First-principles data

formula  theory  remark  Allen-Feldman thermal conductivity at 300 K [W/(m K)]  thermal diffusivity at 300 K [mm²/s]
amorphous N38H32Si30 at 2.522 g/cm³  r2SCAN+rVV10  a learned potential made the glass; this method failed its lab check; its conductivities tend to be low  1.00  0.480